First-principles data

Crystal; Space group; Functional; Remark; Formation energy per atom [eV atom⁻¹]
La3Pt2AuIn3; P-62m; GGA-PBEsol; -; -0.91
CoNiV2P4; #164; SevenNet-l3i5 (machine-learned potential); -; -0.62
LaMnC2; P41; r²SCAN; -; -0.36
LaY2O4; Cmcm; GGA-PBEsol; -; -3.37
In3Ga3P2As4; #156; LDA; doubtful: it includes the strain energy of another functional's geometry; -0.25
Mg2La3YO8; #38; GGA-PBEsol; -; -3.25
Cr3W6Re2; #12; r²SCAN; -; 0.16
Sr4Te3S; Pm-3m; r²SCAN; -; -2.08
C16H4Cl4As4; #2; LDA; doubtful: it includes the strain energy of another functional's geometry; 0.32
NiPdPt6Ge4; #6; r²SCAN; doubtful: it includes the strain energy of another functional's geometry; -0.36
ordered MgSn0.5Ge0.5P2; #82; MACE-MPA-0 (machine-learned potential); -; -0.33
MgCu2SiSSe3; Cm; HSE; -; -0.73
Y4NO3; Pm-3m; LDA; -; -3.06
TaPt2S3Se3; #8; r2SCAN+rVV10; -; -0.62
Pb2FeTaO6; Pmm2; GGA-PBEsol; not the ground state; -1.84
Cd2CoPtN; #123; revTPSS; doubtful: it includes the strain energy of another functional's geometry; 0.26